compound & system & theory & remark & IAO partial charge on Zr in the ground state [e] \\
\hline
o-Hf0.5Zr0.5O2(100) on a-SiO2 & Zr atom (bonded to 6 O at 2.01 to 2.36 Å; 2.2 Å from the defect's centre; 3.7 Å into the orthorhombic Hf0.5Zr0.5O2 from the interface) at an O vacancy (charge 0; 1.8 Å into the orthorhombic Hf0.5Zr0.5O2 from the interface) in a stack & HSE06 & one small model of the interface; the alloy is an ordered stand-in & 1.36 \\
ZrO2/SiO2 on Si(001) & Zr atom (bonded to 5 O at 1.96 to 2.19 Å; 0.7 Å into the amorphous SiO2 from the SiO2/ZrO2 interface nearest the channel's upper face) in a stack & HSE06 & one small model of the interface & 1.73 \\